1. Cs2SiBrI5 in I4mm: DFT (PBEsol) volume 39.3 Å^3/atom